Computed values

r2SCAN+rVV10 on rev-vdW-DF2 geometries predicts that an ordered monolayer of the phosphonic acid C7H9O3P (R-PO(OH)2 → RPO3H* + ½ H2, R = benzyl) on bare Ir(111) (4.49 molecules per nm², 2 per cell) (remark: this kind of calculation missed its lab check; such changes were mostly too negative) has a change in work function on coating of -2.16 eV.
BEEF-vdW on rev-vdW-DF2 geometries predicts that an ordered monolayer of the alkene C12H7F17 (C-H* + R-CH=CH2 → C-CH2CH2R*, R = 1H,1H,2H,2H-perfluorodecyl) on diamond(111):H at full coverage (one H per topmost C atom) (molecules packed at 2.61 per nm², 1 to a cell) (remark: this kind of calculation missed its lab check; such changes were mostly too negative) has a change in work function on coating (the step in the vacuum level, with no band bending) of 0.30 eV.
rev-vdW-DF2 gives an ordered monolayer of the carboxylic acid C13H26O2 (R-COOH → RCOO* + H*, R = dodecyl, H* on a surface anion) on pristine (101̄0) surface of wurtzite ZnO (molecules packed at 2.98 per nm², 1 to a cell) (remark: this kind of calculation missed its lab check; such changes were mostly too negative) a change in work function on coating (the step in the vacuum level, with no band bending) of -0.79 eV.
r2SCAN+rVV10 on rev-vdW-DF2 geometries gives an ordered monolayer of the thiol C6HF5S (R-SH → RS* + H*, R = pentafluorophenyl, H* on a surface anion) on bare AlN(10-10) (3.24 molecules per nm², 2 per cell) (remark: this kind of calculation missed its lab check; such changes were mostly too negative) a change in work function on coating (the step in the vacuum level, with no band bending) of 0.61 eV.
optB88-vdW on rev-vdW-DF2 geometries predicts that an ordered monolayer of the thiol C4H10S (R-SH → RS* + ½ H2, R = butyl) on theta-TaN(0001) terminated by Ta (molecules packed at 4.48 per nm², 1 to a cell) (remark: this kind of calculation missed its lab check; such changes were mostly too negative; noisy by about 0.05 eV) has a change in work function on coating of -1.94 eV.
r2SCAN+rVV10 on rev-vdW-DF2 geometries gives an ordered monolayer of the carboxylic acid C7HF5O2 (R-COOH → RCOO* + ½ H2, R = pentafluorophenyl) on bare Ag(111) (3.97 molecules per nm², 2 per cell) (remark: this kind of calculation missed its lab check; such changes were mostly too negative) a change in work function on coating of 1.09 eV.
optB88-vdW on rev-vdW-DF2 geometries gives an ordered monolayer of the aminosilane C8H21NSi (O-H* + R-SiMe2(NMe2) → O-SiMe2R* + HNMe2, R = butyl) on hydroxylated monoclinic ZrO₂(1̄11) with 4.5 bridging OH per nm² (molecules packed at 2.25 per nm², 1 to a cell) (remark: this kind of calculation missed its lab check; such changes were mostly too negative; includes a rearrangement of the surface) a change in work function on coating (the step in the vacuum level, with no band bending) of 0.13 eV.
BEEF-vdW on rev-vdW-DF2 geometries gives an ordered monolayer of the phosphonic acid C6H6F9O3P (R-PO(OH)2 → RPO3H* + H*, R = 1H,1H,2H,2H-perfluorohexyl, H* on a surface anion) on pristine GaN(101̄0) (molecules packed at 3.04 per nm², 1 to a cell) (remark: this kind of calculation missed its lab check; such changes were mostly too negative; protons moved, so the layer isn't quite the equation's product) a change in work function on coating (the step in the vacuum level, with no band bending) of 2.50 eV.
BEEF-vdW on rev-vdW-DF2 geometries predicts that an ordered monolayer of the alcohol C10H5F17O (R-OH → RO* + H*, R = 1H,1H,2H,2H-perfluorodecyl, H* on a surface anion) on bare anatase TiO2(101) (2.07 molecules per nm², 2 per cell) (remark: this kind of calculation missed its lab check; such changes were mostly too negative) has a change in work function on coating (the step in the vacuum level, with no band bending) of -0.69 eV.
optB88-vdW on rev-vdW-DF2 geometries predicts that an ordered monolayer of the carboxylic acid C13H23F3O2 (R-COOH → RCOO* + ½ H2, R = 12,12,12-trifluorododecyl) on pristine Pt(111) (molecules packed at 3.75 per nm², 1 to a cell) (remark: this kind of calculation missed its lab check; such changes were mostly too negative; noisy by about 0.05 eV) has a change in work function on coating of -0.93 eV.
rev-vdW-DF2 predicts that an ordered monolayer of the phosphonic acid C4H11O3P (R-PO(OH)2 → RPO3H* + ½ H2, R = butyl) on pristine NiAl(110) (molecules packed at 3.46 per nm², 2 to a cell) (remark: this kind of calculation missed its lab check; such changes were mostly too negative) has a change in work function on coating of -1.72 eV.
BEEF-vdW on rev-vdW-DF2 geometries gives an ordered monolayer of the sulfonic acid C6H6O3S (R-SO3H → RSO3* + H*, R = phenyl, H* on a surface anion) on bare RuO2(110) (5.1 molecules per nm², 2 per cell) (remark: this kind of calculation missed its lab check; r2SCAN+rVV10's magnetism here may be an artefact; such changes were mostly too negative; not every molecule is bonded to the surface; without spin, though the layer may be magnetic) a change in work function on coating of 0.76 eV.
r2SCAN+rVV10 on rev-vdW-DF2 geometries gives an ordered monolayer of the phosphonic acid C4H11O3P (R-PO(OH)2 → RPO3H* + ½ H2, R = butyl) on pristine Rh(111) (molecules packed at 4.6 per nm², 2 to a cell) (remark: this kind of calculation missed its lab check; such changes were mostly too negative) a change in work function on coating of -1.47 eV.
optB88-vdW on rev-vdW-DF2 geometries predicts that an ordered monolayer of the thiol C4H10S (R-SH → RS* + ½ H2, R = butyl) on bare Pd(111) (4.36 molecules per nm², 2 per cell) (remark: this kind of calculation missed its lab check; r2SCAN+rVV10's magnetism here may be an artefact; such changes were mostly too negative; noisy by about 0.05 eV) has a change in work function on coating of -1.68 eV.
r2SCAN+rVV10 on rev-vdW-DF2 geometries gives an ordered monolayer of the carboxylic acid C19H38O2 (R-COOH → RCOO* + ½ H2, R = octadecyl) on pristine Al(111) (molecules packed at 4.15 per nm², 2 to a cell) (remark: this kind of calculation missed its lab check; such changes were mostly too negative; a thicker slab binds a little more weakly) a change in work function on coating of -1.73 eV.
optB88-vdW on rev-vdW-DF2 geometries predicts that an ordered monolayer of the phosphonic acid C11H25O3P (R-PO(OH)2 → RPO3H* + ½ H2, R = undecyl) on pristine Ta(110) (molecules packed at 4.35 per nm², 1 to a cell) (remark: this kind of calculation missed its lab check; such changes were mostly too negative; noisy by about 0.05 eV) has a change in work function on coating of -2.46 eV.
BEEF-vdW on rev-vdW-DF2 geometries predicts that an ordered monolayer of the phosphonic acid C8H19O3P (R-PO(OH)2 → RPO3H* + H*, R = octyl, H* on a surface anion) on bare tetragonal SrTiO3(001), SrO-ended (molecules packed at 2.2 per nm², 2 to a cell) (remark: this kind of calculation missed its lab check; such changes were mostly too negative; protons moved, so the layer isn't quite the equation's product; includes a rearrangement of the surface) has a change in work function on coating (the step in the vacuum level, with no band bending) of 2.17 eV.
rev-vdW-DF2 gives an ordered monolayer of the alcohol C4H10O (R-OH → RO* + H*, R = butyl, H* on a surface anion) on uncovered (0001) surface of the hexagonal phase of La₂O₃ (molecules packed at 3.74 per nm², 2 to a cell) (remark: this kind of calculation missed its lab check; such changes were mostly too negative; includes a rearrangement of the surface) a change in work function on coating (the step in the vacuum level, with no band bending) of -1.27 eV.
optB88-vdW on rev-vdW-DF2 geometries gives an ordered monolayer of the phosphonic acid C18H39O3P (R-PO(OH)2 → RPO3H* + ½ H2, R = octadecyl) on pristine W(110) (molecules packed at 4.04 per nm², 2 to a cell) (remark: this kind of calculation missed its lab check; such changes were mostly too negative; noisy by about 0.05 eV) a change in work function on coating of -2.63 eV.
r2SCAN+rVV10 on rev-vdW-DF2 geometries gives an ordered monolayer of the alkyne C12H5F17 (R-C≡CH → RCC* + ½ H2, R = 1H,1H,2H,2H-perfluorodecyl) on pristine Co(0001) (molecules packed at 3.81 per nm², 2 to a cell) (remark: this kind of calculation missed its lab check; such changes were mostly too negative) a change in work function on coating of 0.68 eV.
optB88-vdW on rev-vdW-DF2 geometries predicts that an ordered monolayer of the silanetriol C18H40O3Si (O-H* + R-Si(OH)3 → O-Si(OH)2R* + H2O, R = octadecyl) on hydroxylated monoclinic HfO2(-111), with 2.3 terminal OH and 2.3 bridging OH per nm² (2.29 molecules per nm², 1 per cell) (remark: this kind of calculation missed its lab check; such changes were mostly too negative; the silanes aren't cross-linked; protons moved, so the layer isn't quite the equation's product; includes a rearrangement of the surface) has a change in work function on coating (the step in the vacuum level, with no band bending) of -1.31 eV.
optB88-vdW on rev-vdW-DF2 geometries predicts that an ordered monolayer of the sulfonic acid C4H10O3S (R-SO3H → RSO3* + H*, R = butyl, H* on a surface anion) on clean rutile SnO₂(110) (molecules packed at 2.33 per nm², 1 to a cell) (remark: this kind of calculation missed its lab check; sensitive to the slab's thickness; such changes were mostly too negative) has a change in work function on coating (the step in the vacuum level, with no band bending) of -1.97 eV.
BEEF-vdW on rev-vdW-DF2 geometries predicts that an ordered monolayer of the amine C8H19N (R-NH2 → RNH2*, R = octyl) on bare Cu(110) (4.46 molecules per nm², 2 per cell) (remark: this kind of calculation missed its lab check; such changes were mostly too negative; a thicker slab binds a little more weakly) has a change in work function on coating of -2.51 eV.
r2SCAN+rVV10 on rev-vdW-DF2 geometries predicts that an ordered monolayer of the alcohol C10H5F17O (R-OH → RO* + ½ H2, R = 1H,1H,2H,2H-perfluorodecyl) on pristine RuAl(110) (molecules packed at 3.19 per nm², 2 to a cell) (remark: this kind of calculation missed its lab check; r2SCAN+rVV10's magnetism here may be an artefact; such changes were mostly too negative) has a change in work function on coating of -0.15 eV.